| compound | symmetry | system | theory | electron affinity [eV] | observed |
|---|---|---|---|---|---|
| Rb2K2OBr2 | I4/mmm | (100) surface, 10.3 Å film | MVS | 0.78 | - |
| GaNO2Zn2 | Cmc2_1 | (100) surface, 9.6 Å thick film | r2SCAN+D4 | 3.83 | - |
| Pb2SrTe3 | P-3m1 | (11-20) surface, 11.5 Å thick film | SOGGA | 3.43 | - |
| YAgSe2 | P-421m | (001) surface, 8.6 Å film | HSEsol | 3.39 | - |
| Ge2Si | C2 | (001) surface, 12.1 Å film with H-terminated surfaces | HISS | 3.33 | - |
| bismuth selenide (Bi2Se3) | R-3c | (0001) surface, 6.5 Å thick film | DFT-HSE06 | 3.76 | - |
| Cu2HgGeSe2Te2 | Fmm2 | (110) surface, 6.0 Å film | DFT-PBEsol | 4.57 | - |
| tin monosulfide (SnS) | P4/nmm | (001) surface, 5.7 Å thick film | DFT-HSE06 | 2.88 | SnS (Pnma): electron affinity = 3.65 eV (single crystal, 300 K, XPS and IPES) |